First-principles data

Crystal & Space group & Method & Effective mass of electrons [m₀] \\
\hline
half-Heusler BiCoHf & - & r2SCAN & 1.20 \\
C$_{7}$H$_{14}$Ag$_{2}$N$_{4}$S$_{2}$ & P-1 & r2SCAN+rVV10 & 5.40 \\
Br$_{6}$EuNa$_{3}$ & R3 & r2SCAN+rVV10 & 12.00 \\
Cs2PbTa6Cl18 & R-3 & r2SCAN & 12.00 \\